First-principles data

r2SCAN+rVV10 gives a neutral Mn vacancy (site 1 of 2) in ZnMn2SnO6 (R3) (40-atom cell) a net spin magnetisation per cell of 25 μ_B and a highest spin magnetic moment among all atomic sites of 3.910 μ_B. vdW-DF2 gives tetragonal CoFe6Ni2Pd3 (P4mm, tetragonal) a N(E) within ~0.4 eV of E_F of 0.955 states/eV per atom, a spin polarization around the Fermi energy of -61.21 % and a highest spin magnetic moment among all atomic sites of 2.822 μ_B. DFT-HSE06 predicts that cubic CoFe(110) surface (Pm-3m, cubic) (t_film = 4.0 Å) (remark: doubtful: it includes the strain energy of another functional's geometry) has a γ_surf of 2.7 J m-2. DFT-HSE06 gives a neutral vacancy on the Nb sublattice (V_Nb) (site 4 of 4) in monoclinic As3Nb4P3Ta2 (Cm, monoclinic) (supercell size: 36 atoms, reference: pure elements) (remark: doubtful: it includes the strain energy of another functional's geometry) a formation enthalpy of 4.6 eV. DFT-PBEsol gives a (100)-cut slab of CaGa2Pt2 (around 8 Å in thickness, indices relative to the ordered structure's axes, outermost Ca exchanged for Eu) a N(E) within ~0.2 eV of E_F of 0.696 states/eV per atom, a spin polarization around the Fermi energy of 32.29 % and a highest spin magnetic moment among all atomic sites of 6.803 μ_B. DFT-r2SCAN predicts that the (11-20) surface of Hf2CSb (R-3m) (6.8 Å film) has an average distance from each atom to its closest neighbor of 2.393 Å, a slab thickness between the outermost nuclei of 5.755 Å and a shortest interatomic distance d_min of 2.158 Å. DFT-r2SCAN gives a neutral Ti antisite on the vanadium site (Ti_V) in rhombohedral O3TiV (R32, rhombohedral) (calculated in a cell of 40 atoms) (remark: not the ground state) a N(E) within ~0.4 eV of E_F of 0.271 states/eV per atom, a spin polarization around the Fermi energy of -35.32 %, a net spin magnetisation per cell of 13 μ_B and a highest spin magnetic moment among all atomic sites of 1.837 μ_B. TASK gives a (110)-cut slab of FeSi (iron monosilicide) (film thickness ~14 Å) an electron work function of 4.6 eV. mTASK gives a neutral vacancy on the Zr sublattice (V_Zr) in tetragonal Pd6ScZr (P4/mmm, tetragonal) (calculated in a cell of 32 atoms) (remark: doubtful) a N(E) within ~0.4 eV of E_F of 0.606 states/eV per atom. rVV10 gives Mn-site vanadium in triclinic I4Mn (P-1, triclinic) (sublattice concentration 1/6) (remark: doubtful: the moment doesn't fit the electron count, so bands are partly filled on this k-mesh) a calculated highest occupied to lowest unoccupied eigenvalue gap of 0.000 eV. HSEsol gives a (110)-cut slab of ordered CoGa0.5Al0.5 (about 8 Å thick, with indium in place of the outermost aluminum) (remark: doubtful) a N(E) within ~0.2 eV of E_F of 0.321 states/eV per atom. DFT (LDA) predicts that Ba2NiCu (R3m) has a N(E) within ~0.2 eV of E_F of 0.926 states/eV per atom and a Fermi-surface average of v_F of 2.990 10⁵ m/s. DFT-PBEsol gives hexagonal Co2NiPd(11-20) surface (P-6m2, hexagonal) (t_film = 6.4 Å) a N(E) within ~0.2 eV of E_F of 1.190 states/eV per atom, a spin polarization around the Fermi energy of -74.95 % and a highest spin magnetic moment among all atomic sites of 2.000 μ_B. DFT-r2SCAN gives Al substituting for As (site 2 of 3) in La2Co3CuAs4 (P-4m2) (25% Al) a N(E) within ~0.4 eV of E_F of 0.571 states/eV per atom, a spin polarization around the Fermi energy of -10.91 %, a net spin magnetisation per cell of 1.401 μ_B and a highest spin magnetic moment among all atomic sites of 1.674 μ_B. In the lab, bulk SiTe (amorphous) shows an optical gap of 1.24 eV (mobility edge to mobility edge transition, pump-probe reflectivity). HSE03+SOC predicts that a 2D form of trigonal SiTe (silicon monotelluride) (P-3m1, trigonal) (4-layer-thick film) has a calculated band gap E_g of 0.0 eV. DFT-PBEsol gives a neutral vacancy on the K sublattice (V_K) in monoclinic AlKS2 (C2/c, monoclinic) (supercell size: 32 atoms, reference: pure elements) a formation enthalpy of 3.7 eV. DFT-PBEsol predicts that monoclinic CaGa4(010) surface (C2/m, monoclinic) (t_film = 9.1 Å) has a N(E) within ~0.2 eV of E_F of 0.397 states/eV per atom. RS-DDH gives cubic Ba2O6PbTi (Fm-3m, cubic) a calculated width of the largest electronic gap close to E_F of 3.019 eV and a calculated highest occupied to lowest unoccupied eigenvalue gap of 3.019 eV. DFT-PBEsol predicts that a neutral vacancy on the Si sublattice (V_Si) (site 1 of 2) in monoclinic ordered Ge0.875Si0.125 (Pm, monoclinic) (calculated in a cell of 32 atoms) has a mean outward relaxation of the nearest neighbours around the defect of -0.270 Å and a maximum host-atom displacement of 0.394 Å. r2SCAN+SOC predicts that FrNaH2 (P4/nmm) has a calculated band gap E_g of 3.0 eV. DFT-PBEsol gives the (010) surface of Sc4S5Se (C2/m) (5.5 Å film) a γ_surf of 0.9 J m-2. r2SCAN+SOC gives a neutral vacancy on the C sublattice (v_C) in trigonal CN3VW3 (P3m1, trigonal) (supercell size: 32 atoms, reference: pure elements) a formation enthalpy of 2.2 eV. r2SCAN+SOC gives orthorhombic MgPb2SSe2(100) surface (Imm2, orthorhombic) (t_film = 10.2 Å) (remark: doubtful: it includes the strain energy of another functional's geometry) a γ_surf of 0.6 J m-2. DFT-HSE06 gives neutral interstitial Si (Si_i) in orthorhombic Al3Pt4SiSr2 (C222, orthorhombic) (calculated in a cell of 30 atoms) a N(E) within ~0.4 eV of E_F of 0.357 states/eV per atom.